Computed values

HSEsol run on BaZrO3 [R-3c], (10-10) surface, 6.8 Å film finished: E_vac − E_VBM = 6.52 eV
vdW-DF-C09 run on Co₂HfSi₂ [I4/mmm] finished: electronic DOS in a window of about ±0.4 eV centered on the Fermi energy = 0.556 states/eV per atom
r²SCAN-L run on Pd₆CdGa [P-6m2] finished: electronic DOS in a window of about ±0.4 eV centered on the Fermi energy = 0.900 states/eV per atom
HSE06 run on Mn₂Fe₃Co₂, (110) thin film, about 11 Å thick (on the ordered crystal's own axes) finished: electronic DOS in a window of about ±0.2 eV centered on the Fermi energy = 0.296 states/eV per atom, spin polarization near the Fermi level = -13.69 %, largest on-site spin moment = 3.648 μB
LDA run on FeCo₃Pd₂(11-20) slab [P3m1], 3.9 Å film finished: vacuum work function = 4.72 eV
r²SCAN run on BaZn₂AlGe(100) slab [I4mm], 13.3 Å film finished: vacuum work function = 3.28 eV
MVS run on AgBC₄P₃N [R3m] finished: reciprocal of the direction-averaged inverse hole effective mass = 1.597 m_e
MVS run on MoRu₂Al, (110) thin film, about 8 Å thick, with Pt for the outermost Ru finished: vacuum work function = 4.69 eV
HSEsol run on Pt7Cu2 [P-31m] finished: electronic DOS in a window of about ±0.4 eV centered on the Fermi energy = 0.667 states/eV per atom
HSE06+D3(BJ) run on SnPt₃S₄Se₄ [P-3m1], P_S defect (site 1 of 2), 1 in 16 (remark: doubtful: it includes the strain energy of another functional's geometry) finished: energy of substitution = 0.38 eV
HSEsol run on PtAgF6 [R-3], neutral F vacancy, 32-atom cell finished: electronic DOS in a window of about ±0.4 eV centered on the Fermi energy = 0.499 states/eV per atom
HSE12s run on Ca₂Pt₂Ge(100) slab [Fdd2], 9.7 Å film finished: vacuum work function = 3.49 eV
r²SCAN run on Ag₂TcBr₆ [R-3], 2D sheet, 2 layers finished: vacuum work function = 6.04 eV
r²SCAN run on Al₃PAs₂ [C2], neutral V_Al defect (site 3 of 3), 48-atom cell, from the pure elements (remark: doubtful) finished: defect formation energy = 4.98 eV
PBEsol run on V₅Cr [Cmmm] finished: Debye temperature from elastic wave velocities = 333.2 K
LC-ωPBE run on high-pressure δ-vanadium pentoxide, Si_V defect, 1 in 8 finished: calculated maximum bandgap in the neighbourhood of the Fermi energy = 8.327 eV, calculated energy separation between the highest filled and lowest empty states = 8.327 eV, net μ_spin per cell = 1 μB, largest on-site spin moment = 0.831 μB; vs measured: undoped V2O5 (Pmmn): band gap 2.3 eV
HSE06 run on Ir8SiO15 [R3], close pair finished: electronic DOS in a window of about ±0.4 eV centered on the Fermi energy = 0.443 states/eV per atom
rVV10 run on NbWMoSe6 [Cm], As substituting for Se (site 3 of 6), 1 in 18 finished: energy of substitution = 1.38 eV
r²SCAN+D3(BJ)-ATM run on CaGe2O5 [P-1], C substituting for O (site 4 of 5), 10% C finished: calculated maximum bandgap in the neighbourhood of the Fermi energy = 2.118 eV, calculated energy separation between the highest filled and lowest empty states = 2.118 eV
r²SCAN run on LaRhGe(110) slab [I4₁md], 4.6 Å film finished: vacuum work function = 3.05 eV
r²SCAN run on Ca₂Mg₃Ga [R-3m], In_Ga defect, 1 in 4 finished: electronic DOS in a window of about ±0.4 eV centered on the Fermi energy = 0.563 states/eV per atom
r²SCAN+rVV10 run on ordered MoS₀.₅Te₁.₅ [P3m1], neutral V_Te defect (site 4 of 6), 36-atom cell (remark: doubtful) finished: net μ_spin per cell = 0.125 μB, largest on-site spin moment = 0.042 μB
TM run on Cs₂Hg₃Ge₂S₈(001) slab [P-1], 8.5 Å film (remark: doubtful: it includes the strain energy of another functional's geometry) finished: γ_surf = 0.37 J/m²
r²SCAN run on In₄AlP₄Sb [Cm], neutral V_In defect (site 2 of 4), 30-atom cell finished: mean radial displacement of the defect's first coordination shell (positive outward) = -0.168 angstrom, largest displacement magnitude among host-lattice atoms = 0.323 angstrom